DFT results

With GFN1-xTB (tight binding), we obtain for trigonal ordered W₀.₅Mo₀.₅SSe [P3m1] ((0001) biaxial strain, ε = -0.5%) (remark: doubtful) an average electron effective mass of 1.01 mₑ.